Crystal & Symmetry & System & Functional & Remark & Surface formation energy [J/m^2] \\
\hline
C54 titanium digermanide & - & (100) slab, 7.6 Å film & PW91 & doubtful: it includes the strain energy of another functional's geometry & 1.43 \\
Sc2Ta2GaAs & F222 & (110) surface, 9.1 Å film & r2SCAN+D3(BJ) & doubtful: it includes the strain energy of another functional's geometry & 2.18 \\